Calculated properties

According to HSE06, a regular Si-Si bond with an added H atom near the SiO2/relaxed Si0.5Ge0.5(001) interface (0.7 Å from interface 2 on the Si0.5Ge0.5 side) (remark: one site in one model; the passivant doesn't stay bonded at the defect; not checked against measurements) has a binding energy (positive if bound) relative to interstitial H 8.6 Å into the Si0.5Ge0.5 (Fermi level at the CBM of Si0.5Ge0.5) of 0.23 eV.